Computed values

Formula & Symmetry & Method & Result \\
\hline
C$_{10}$H$_{12}$O$_3$N$_2$ & No. 1 & r2SCAN+rVV10 & hole mass (at 6° from a) 4.8 m_e; hole mass (at 7° from the normal to the ac plane) 15 m_e; hole mass (at 13° from c) 22 m_e \\
C$_{16}$H$_{14}$N$_4$ & No. 2 & r2SCAN+rVV10 & hole mass (at 13° from [101]) 3.0 m_e; hole mass (at 9° from the normal to the ac plane) 19 m_e; hole mass (at 21° from a) 48 m_e \\
Ba4P3 & Pbam & r2SCAN+rVV10 & hole mass (along c) 1.2 m_e; hole mass (along b) 1.2 m_e; hole mass (along a) 1.3 m_e \\
CsGdO$_8$W$_2$ & No. 164 & r2SCAN meta-GGA & hole mass (in the ab plane) 8.9 m_e; hole mass (along c) 5.3 m_e \\
Ca$_3$O$_{13}$P$_4$ & No. 15 & r2SCAN meta-GGA & hole mass (at 17° from a) 9.0 m_e; hole mass (at 17° from the normal to the ab plane) 12 m_e; hole mass (along b) 25 m_e \\
Ca$_3$H$_2$O$_{10}$Si$_3$ & No. 2 & r2SCAN meta-GGA & hole mass (at 11° from a) 4.4 m_e; hole mass (at 4° from b) 5.2 m_e; hole mass (at 11° from the normal to the ab plane) 38 m_e \\
AgBiBr$_4$ & No. 10 & r2SCAN+rVV10 & hole mass (along b) 1.2 m_e; hole mass (along [101]) 1.7 m_e; hole mass (at 3° from [10−1]) 18 m_e \\
CeRbSe$_3$Zn & No. 63 & r2SCAN+rVV10 & hole mass (along a) 20 m_e \\
post-perovskite CoF$_3$Na & - & r2SCAN+U & hole mass (along a) 7.9 m_e; hole mass (along c) 8.1 m_e \\
AlNaSe$_2$ & No. 15 & r2SCAN meta-GGA & hole mass (along a) 1.2 m_e; hole mass (along b) 1.3 m_e; hole mass (normal to the ab plane) 48 m_e \\
Cl$_2$Se$_2$U & No. 12 & r2SCAN+rVV10 & hole mass (at 2° from the normal to the bc plane) 48 m_e \\
CsPuSe$_3$Zn & No. 63 & r2SCAN+rVV10 & hole mass (along c) 0.44 m_e; hole mass (along a) 2.6 m_e \\
Cl$_9$Cr$_2$K$_3$Li & No. 164 & r2SCAN+U & hole mass (in the ab plane) 2.7 m_e; hole mass (along c) 2.9 m_e \\
IrTe6I3 & R-3c & r2SCAN+rVV10 & hole mass (in the ab plane) 0.86 m_e; hole mass (along c) 0.23 m_e \\
NpCm$_2$O$_6$ & No. 164 & r2SCAN meta-GGA & hole mass (in the ab plane) 6.5 m_e; hole mass (along c) 20 m_e \\
K2Ac2IrO7 & R-3c & r2SCAN meta-GGA & hole mass (in the ab plane) 4.0 m_e; hole mass (along c) 4.0 m_e \\
Cl$_6$LiPa & No. 12 & r2SCAN+rVV10 & hole mass (along [10−1]) 1.6 m_e; hole mass (along [101]) 4.1 m_e; hole mass (along b) 7.7 m_e \\
BaLaAlO4 & P21/m & r2SCAN meta-GGA & hole mass (along b) 0.94 m_e; hole mass (at 8° from the normal to the bc plane) 10 m_e; hole mass (at 8° from c) 29 m_e \\
Ca$_5$MnP$_4$ & No. 8 & r2SCAN meta-GGA & hole mass (at 8° from the normal to the ab plane) 1.7 m_e; hole mass (along b) 3.2 m_e; hole mass (at 8° from a) 8.5 m_e \\
La2ReO5 & I4/m & r2SCAN meta-GGA & hole mass (in the ab plane) 15 m_e; hole mass (along c) 1.6 m_e \\
B$_6$Ba$_2$O$_{13}$Zn$_2$ & No. 2 & r2SCAN meta-GGA & hole mass (at 2° from a) 3.7 m_e; hole mass (at 8° from the normal to the ac plane) 7.0 m_e; hole mass (at 4° from the normal to the ab plane) 32 m_e \\
Cl$_6$GeTlV & No. 149 & r2SCAN+U+rVV10 & hole mass (in the ab plane) 2.5 m_e; hole mass (along c) 2.8 m_e \\
AgAlSe$_4$Sn & No. 82 & r2SCAN+rVV10 & hole mass (in the ab plane) 0.92 m_e; hole mass (along c) 1.1 m_e \\
C$_{10}$H$_{10}$Cu$_3$N$_4$O$_{12}$ & No. 14 & r2SCAN+rVV10 & hole mass (along b) 11 m_e; hole mass (normal to the bc plane) 29 m_e; hole mass (along c) 33 m_e \\
AlNa$_2$NiO$_4$ & No. 10 & r2SCAN+U & hole mass (along a) 0.95 m_e; hole mass (along b) 3.5 m_e; hole mass (normal to the ab plane) 24 m_e \\
C$_{18}$H$_8$O$_2$S$_2$ & No. 14 & r2SCAN+rVV10 & hole mass (along a) 1.1 m_e; hole mass (along b) 1.1 m_e \\
C$_2$H$_5$FeN$_2$O$_3$S & No. 15 & r2SCAN+rVV10 & hole mass (along b) 1.7 m_e; hole mass (at 6° from a) 20 m_e; hole mass (at 6° from the normal to the ab plane) 34 m_e \\
Cl$_6$Na$_4$Pb & No. 63 & r2SCAN meta-GGA & hole mass (along a) 1.3 m_e; hole mass (along b) 3.6 m_e; hole mass (along c) 20 m_e \\
H$_5$NO$_{10}$P$_3$Sm & No. 2 & r2SCAN+rVV10 & hole mass (at 16° from [1−11]) 4.0 m_e; hole mass (at 11° from [10−1]) 5.9 m_e; hole mass (at 13° from b) 18 m_e \\
C$_8$H$_{20}$N$_6$O$_4$S$_2$ & No. 2 & r2SCAN+rVV10 & hole mass (along [1−10]) 3.7 m_e; hole mass (at 12° from [110]) 34 m_e \\
AgSSb & No. 62 & r2SCAN+rVV10 & hole mass (along b) 0.16 m_e; hole mass (along c) 0.59 m_e; hole mass (along a) 1.2 m_e \\
K5LiAs2 & P63/mmc & r2SCAN+rVV10 & hole mass (in the ab plane) 2.9 m_e; hole mass (along c) 21 m_e \\